{"formula": "(111) TB in monoclinic ZrO2", "xc": "r²SCAN", "remark": "not checked against measurements", "work of separation, W_sep [J m-2]": 1.72}
{"formula": "splitting of surface-bound SiI3N(C(CH3)(NCH(CH3)2))(CH(CH3)2) into surface-bound SiI3 and N,N'-diisopropylacetamidinate fragments on the Si-terminated (111) face of NiSi2", "case": "iPr-amd: N,N'-diisopropylacetamidinate", "xc": "rev-vdW-DF2", "remark": "this method missed its lab check", "saddle-point energy with respect to the gaseous reactant [eV]": 1.29}
{"formula": "Pd diffusing along the Σ7 (321) grain boundary with symmetric tilt about [-111] in face-centred cubic Au", "xc": "PBEsol", "remark": "the same calculation in r2SCAN missed its lab check", "Em of the Pd–vacancy complex on Au sites, ∥ [-111] [eV]": 0.69, "Em of the Pd interstitial/interstitialcy along [1-45] [eV]": 0.76}
{"formula": "gaseous SbFCl2⁻", "case": "doublet, anion of: dichlorofluoroantimony", "xc": "ωB97X-D3(BJ)", "R_Sb–F [angstrom]": 1.931, "Sb–Cl distance (center to ligand) [angstrom]": 2.572, "Cl–Sb–Cl angle [°]": 174, "bond angle ∠(Cl–Sb–F) [°]": 87}
{"formula": "InGaZnO4 (amorphous, quench rate = 3 K/ps)", "case": "mean spectrum of 32 random O atoms, defect-free, 1 eV broadening, energy axis calibrated against the measured ZnO peak", "xc": "r2SCAN with a full core hole", "remark": "such values missed their lab check; a learned potential made the glass", "E_onset (O K-edge, σ = 0.25 Mb) [eV]": 532.12, "centroid energy of the O K-edge absorption spectrum between 528 and 548 eV [eV]": 538.52, "photon energy at the only peak of the oxygen K-edge X-ray absorption spectrum [eV]": 534.4}
{"formula": "initially bare Ni(111), after adsorbing 9.6 Cl per nm²", "case": "0.62 nm² cell", "xc": "RPBE//r2SCAN+rVV10", "remark": "its electronic state is in doubt; r2SCAN+rVV10 missed its lab check on level shifts", "work function [eV]": 5.23, "ΔΦ relative to the unmodified surface [eV]": 0.31}
{"formula": "reaction SOF2(g) + e⁻ → SOF⁺(g) + F(g) + 2e⁻", "xc": "B2GP-PLYP-D3(BJ)//ωB97X-D3(BJ)", "remark": "not checked against measurements", "Eth (thermochemical, 0 K) [eV]": 13.68}
{"formula": "neutral Si–N hydrolysis of Si(NHSiH3)2(OH)-NHSiH3 (Si3N4 cluster model) in water", "case": "in neat water with 3 additional explicit waters, direct route without adduct formation", "xc": "LC-ωPBE-D3(BJ)/SMD//B3LYP-D4", "remark": "this method missed its lab check; ωB97M-V's Si-N barriers are far below those from measured etch rates", "effective activation Gibbs energy at 25 °C (maximum rise above the lowest preceding minimum, reactants included) [kJ mol⁻¹]": 101.8, "log10 of the Eyring rate constant per bond (s⁻¹) in pure water at 25 °C": -5.0}
{"formula": "gas-phase dissociative ionization e⁻ + C5F10O → i-C3F7 + CF3CO⁺ + 2 e⁻", "case": "parent molecule: perfluoro(3-methyl-2-butanone)", "xc": "ωB97M-V//ωB97X-D3(BJ)", "Eth (thermochemical, 0 K) [eV]": 11.85}
{"formula": "clean Ru(0001) vs. amorphous TiO2 with 4.1 OH/nm²", "case": "initial uptake of tricarbonyl(trimethylenemethane)ruthenium after the inhibitor butylphosphonic acid (100 Pa; a full layer wherever it stays), precursor supplied at 10 Pa", "xc": "transition-state theory on optB88-vdW//r2SCAN+rVV10 (no better than guessing on published processes)", "remark": "r2SCAN+rVV10 missed its lab check on sticking probabilities; first steps on ideal surfaces, not a film's selectivity; one patch of a glass that a learned potential made; this approach missed its lab check on selectivity; uptake on Ru(0001) is rough; uptake on TiO2 may be too high", "base-10 logarithm of the uptake rate on Ru(0001) relative to TiO2 at 150 °C": -50.2, "base-10 logarithm of the uptake rate on Ru(0001) relative to TiO2 at 250 °C": -40.6}
{"formula": "polar orthorhombic (Pca21) HfO2 with Ti on 6.25% of the cation sites", "case": "(111) film with εxx = εyy = 0% in the film plane, one Hf30Ti2O64 SQS supercell, all polar units switched together via the tetragonal phase", "xc": "HSE06 on r2SCAN+rVV10 geometries", "remark": "not checked against measurements; the tetragonal structure is distorted", "polarization reversal barrier [meV per formula unit]": 68.4}
{"formula": "theta-alumina", "sg": "C2/m, monoclinic", "case": "vacancy–vacancy defect pair (V(O)–V(O)), ground-state configuration in each charge state", "xc": "HSE06", "remark": "the supercell may bias an open shell's anisotropy; not checked against measurements", "rate of change of the formation energy with equibiaxial tensile strain in (001), charge -1, Fermi level at the top of the valence band [meV/%]": 30, "first derivative of the defect formation energy with respect to tensile strain, [100] uniaxial stress, q = -1, Fermi level pinned at the top of the valence band [meV/%]": -9}
{"formula": "a-In–Ga–Zn–O with cation ratio In:Ga:Zn = 2:1:1", "case": "O atom (bonded to 1 Ga and 2 Zn; 3.48 Å from the defect) at interstitial H (charge +1; as a hydroxyl; nearest metals Zn at 2.4 Å, Ga at 2.5 Å, In at 2.7 Å, Zn at 2.8 Å and Ga at 3.1 Å)", "xc": "LAK on r2SCAN geometries", "remark": "such values missed their lab check; a learned potential made the glass", "¹⁷O NMR quadrupolar coupling parameter C_Q [MHz]": 4.13}
{"formula": "AlN (10-10) surface, NH2:Al = 1:1 and H:N = 1:1 in the top layer, NH2 on Al and H on N", "case": "reaction N-AlMe(OiPr)* + H → N-Al(OiPr)* + CH4 (ligand's removal by a hydrogen atom; following N-H* + AlMe2(OiPr) → N-AlMe(OiPr)* + CH4; the grafted Al is bonded to one N and one NH2 of the surface), 0.93 nm² simulation cell", "xc": "transition-state theory on r2SCAN+rVV10", "remark": "not checked against measurements", "common logarithm of the barrier-crossing frequency per free site, in s⁻¹, from the gas at 1 Torr and 100 °C": -4.7, "common logarithm of the barrier-crossing frequency per free site, in s⁻¹, from the gas at 1 Torr and 200 °C": -2.7, "common logarithm of the barrier-crossing frequency per free site, in s⁻¹, from the gas at 1 Torr and 300 °C": -1.3, "common logarithm of the barrier-crossing frequency per free site, in s⁻¹, from the gas at 1 Torr and 400 °C": -0.4, "log10(k/s⁻¹) from the adsorbed state at 100 °C": 0.3, "log10(k/s⁻¹) from the adsorbed state at 200 °C": 3.0}
{"formula": "tetragonal (P42/nmc) ZrO2 with Ge on 6.25% of the cation sites", "case": "clamped to the polar phase's (111) plane at +2% biaxial strain, in its own lowest orientation, one quasi-random Zr30Ge2O64 cell", "xc": "r2SCAN+rVV10", "remark": "the tetragonal cell is distorted, and is tetragonal only on average", "Ge effective coordination number": 4.0, "mean interatomic distance from Ge to its bonded neighbors [angstrom]": 1.796, "Zr effective coordination number": 6.3, "mean interatomic distance from Zr to its bonded neighbors [angstrom]": 2.140, "O effective coordination number": 3.0, "mean interatomic distance from O to its bonded neighbors [angstrom]": 2.101}
{"formula": "Cl⁺ elimination from HfCl3(NSi2H6)⁺ in vacuum to yield HfCl2(NSi2H6)", "xc": "ωB97M-V//ωB97X-D3(BJ)", "remark": "not checked against measurements", "energy change on dissociation at 0 K [eV]": 8.76}
{"formula": "gaseous SiCl2(NMe2)", "case": "name: dichloro(dimethylamido)silicon", "xc": "B2GP-PLYP-D3(BJ)//ωB97X-D3(BJ)", "remark": "not checked against measurements", "vertical ionisation energy (VIE) [eV]": 7.68, "IP_ad [eV]": 6.59, "vertical electron affinity [eV]": 1.06, "electron affinity E(optimized neutral) − E(optimized anion) [eV]": 2.20, "VDE (anion) [eV]": 3.19}
{"formula": "gas-phase dissociative electron attachment e⁻ + NEt3 → CH3CH2N(CH2CH2)CH2CH3⁻ + H", "case": "parent molecule: triethylamine", "xc": "ωB97M-V//ωB97X-D3(BJ)", "remark": "not checked against measurements", "Eth (thermochemical, 0 K) [eV]": 3.97}
{"formula": "gas-phase reaction Y(OAc)3 → Y(OAc)2 + OAc", "xc": "a collision-limit estimate on r2SCAN-D4//PBE0-D3(BJ)", "remark": "not checked against measurements; the functionals disagree widely", "common logarithm of an upper bound on the high-pressure-limit rate constant in s⁻¹ at 200 °C": -41.5, "common logarithm of an upper bound on the high-pressure-limit rate constant in s⁻¹ at 300 °C": -30.8, "common logarithm of an upper bound on the high-pressure-limit rate constant in s⁻¹ at 400 °C": -23.3}
{"formula": "CrB-type vanadium monoboride", "sg": "Cmcm, orthorhombic", "case": "r2SCAN-relaxed structure, c < a < b", "xc": "LAK + Boltzmann transport with a constant mean free path", "remark": "the same calculation in r2SCAN missed its lab check", "single-band carrier concentration at 295 K from the absolute value of the mean RH [×10²² cm⁻³]": 0.996, "ratio of Hall mobility to mean free path (in nm) at 295 K [cm² V⁻¹ s⁻¹]": 4.60}
{"formula": "the second transition state in the aqueous cleavage of the Ga-N bond of Ga(OH)2(H2O)-NH2 (a cluster model of GaN) by HF", "case": "3 further explicit waters, etchant at 1 mol/L, a path on which the metal first binds the new group; at this point: Ga-N breaks", "xc": "ωB97M-V/SMD//B3LYP-D4", "bond order (Wiberg) of the Ga–N linkage to the departing fragment": 0.09, "IAO partial charge of the central Ga [e]": 1.41, "partial charge on the leaving nitrogen from intrinsic atomic orbital analysis [e]": -0.84}
{"formula": "the third transition state in the aqueous cleavage of the Ge-H bond of Ge(GeH3)(OH)2-H (a cluster model of germanium) by F⁻", "case": "3 further explicit waters, etchant at 1 mol/L, associative path; at this point: 2 H transfers", "xc": "B3LYP-D4/C-PCM", "Ge-H bond distance (bond to the leaving group) [angstrom]": 3.667, "magnitude of the unstable-mode frequency [cm-1]": 1109}
{"formula": "otherwise H-passivated Si(001)-2×1 surface with rebonded SB steps", "case": "reaction PH2* + H* → PH* + H2(g) (elimination from an adsorbed fragment; the group's H leaves with the other site's H) at two neighbouring rebonded atoms at a step's foot (Si-PH2 and Si-H), 4.73 nm² simulation cell", "xc": "transition-state theory on HSE06-D3(BJ)//r2SCAN+rVV10", "remark": "not checked against measurements; the saddle may be that of another motion", "lg(k/s⁻¹) at 400 °C": -2.4, "lg(k/s⁻¹) at 600 °C": 1.7, "lg(k/s⁻¹) at 800 °C": 4.3, "lg(k/s⁻¹) at 1000 °C": 6.1}
{"formula": "amorphous In-Ga mixed oxide with a molar In-to-Ga ratio of 3:1", "case": "O atom (bonded to 2 In and 1 Ga; 3.23 Å from the defect) at an O vacancy (charge 0; the missing O was bonded to 3 In; nearest metals In at 1.8 Å, In at 2.2 Å, In at 2.3 Å, In at 2.8 Å and Ga at 3.8 Å)", "xc": "r²SCAN", "remark": "not checked against measurements; a learned potential made the glass; with the core hole its sign may differ", "O 1s XPS binding energy shift (initial-state approximation) referenced to the mean of all O sites in the defect-free film [eV]": -0.30, "change in the atom's initial-state O 1s binding energy on introducing the defect [eV]": 0.11}
{"formula": "hydrogen interstitial (H_i) in a-In-Ga-Zn-O with In:Ga:Zn = 2:3:1", "case": "174-atom supercell, sample 2", "xc": "r²SCAN", "remark": "a learned potential made the glass; not checked against measurements; the RPA puts such levels lower in energy", "(+1/-1) transition level below the conduction band minimum (most stable site for each charge state, hydride only for charge -1) [eV]": -1.08, "EC − ε(+1/-1) with each charge state at its lowest-energy site [eV]": -0.88}
{"formula": "RhAl", "sg": "Pm-3m", "case": "off-center N on Al's site", "xc": "RPBE", "remark": "not checked against measurements", "ΔEf relative to the most stable N site (Rh-rich limit set by E_f = 0 for a native defect) [eV]": 0.70, "ΔEf relative to the most stable N site (Al-rich limit set by E_f = 0 for a native defect) [eV]": 3.72, "defect formation energy relative to the lowest-energy N site, with chemical potentials halfway between their extremes [eV]": 2.21}
{"formula": "one Au atom on free-standing graphene with a divacancy whose 4 rim atoms are alternately substituted by N and O", "xc": "RPBE on r2SCAN+rVV10 geometries", "remark": "the same calculation in r2SCAN+rVV10 missed its lab check", "depth of the deepest binding site below the free-atom energy (positive if bound) [eV]": 0.21, "saddle-point energy for permeation relative to the free atom [eV]": 1.31, "lowest-energy-site energy with respect to an adatom on the pristine monolayer [eV]": -0.42, "energy of the penetration transition state referenced to the adatom on the pristine sheet [eV]": 1.10}
{"formula": "β-Si3N4(0001) with 6.0 OH and 6.0 NH per nm², carrying the product of O-H* + Ru(EtCp)2 → O-Ru(EtCp)* + EtCpH", "case": "reaction Ru(EtCp)* + H2 → RuH(EtCp)* + H* (with that H on an atom that held the fragment), 1.50 nm² periodic slab model", "xc": "r2SCAN+rVV10", "remark": "the slab has a lower form", "H–O bond length of the newly formed bond in the product [angstrom]": 1.01, "Ru–H bond length of the newly formed bond in the product [angstrom]": 1.69}
{"formula": "AlCl3/hydroxylated bixbyite Y2O3(111), bridging OH density 3.1 nm⁻²", "case": "molecular adsorbate, areal density 0.52 nm⁻²", "xc": "RPA@PBEsol//r2SCAN+rVV10", "remark": "not checked against measurements; counts from the monomer, though the vapour can be largely dimers", "electronic adsorption energy ΔE_ads, exothermic negative [eV]": -3.84}
{"formula": "a-In–Ga–Zn–O with cation ratio In:Ga:Zn = 3:1:2", "case": "O atom (bonded to 3 In and 1 Zn; 2.78 Å from the defect) at interstitial H (charge -1; as a hydroxyl; nearest metals In at 2.3 Å, In at 2.4 Å, In at 2.4 Å, In at 2.8 Å and In at 2.9 Å)", "xc": "HSE06 on r2SCAN geometries", "remark": "such values missed their lab check; a learned potential made the glass; it may ionize in a larger cell; metals trap two of the electrons, and in HSE06 such forms are almost never as stable as charge +1", "¹⁷O NMR quadrupolar coupling parameter C_Q [MHz]": -2.64}
{"formula": "clean Ge(001)-2×1, strained by −3.0% in its plane", "case": "reaction GeH4(g) → GeH3* + H* (dissociative adsorption) at the two atoms of one dimer (bare Ge and bare Ge), 2.41 nm² cell", "xc": "transition-state theory on rev-vdW-DF2//r2SCAN+rVV10", "remark": "r2SCAN+rVV10 missed its lab check on barriers", "common logarithm of the barrier-crossing frequency per free site, in s⁻¹, from the gas at 1 Torr and 300 °C": -1.1, "common logarithm of the barrier-crossing frequency per free site, in s⁻¹, from the gas at 1 Torr and 400 °C": -0.4, "common logarithm of the barrier-crossing frequency per free site, in s⁻¹, from the gas at 1 Torr and 500 °C": 0.1, "log10(k/s⁻¹) from the adsorbed state at 300 °C": 6.1, "log10(k/s⁻¹) from the adsorbed state at 400 °C": 7.0, "log10(k/s⁻¹) from the adsorbed state at 500 °C": 7.7}
{"formula": "niobium", "sg": "Im-3m, cubic", "case": "isolated [100] wire in vacuum, 1.32 nm in diameter,, 25 atoms/cell, 300 K, I ∥ wire axis", "xc": "RPBE on rescaled r2SCAN geometries", "remark": "not checked against measurements; functionals differ widely on its moments; the k-mesh may miscount a channel", "ballistic conductance Gb with EF shifted by -0.2 eV [G₀]": 22.9, "ballistic conductance Gb with EF shifted by -0.1 eV [G₀]": 26.9, "ballistic conductance Gb with EF shifted by +0.1 eV [G₀]": 25.3, "ballistic conductance Gb with EF shifted by +0.2 eV [G₀]": 21.1}